r²SCAN run on amorphous InGaZnO4 cooled from the melt at 3 K/ps, O atom (bonded to 1 In and 3 Zn; 3.44 Å from the defect) at interstitial H (charge -1; as a hydroxyl; nearest metals Ga at 2.4 Å, In at 2.4 Å, Zn at 2.4 Å, In at 2.7 Å and Ga at 3.4 Å) (remark: such values missed their lab check; a learned potential made the glass; metals trap two of the electrons, and in HSE06 such forms are almost never as stable as charge +1; includes a lasting rearrangement of the glass) finished: quadrupole coupling C_Q of ¹⁷O = 2.32 MHz, field-gradient asymmetry η = 0.65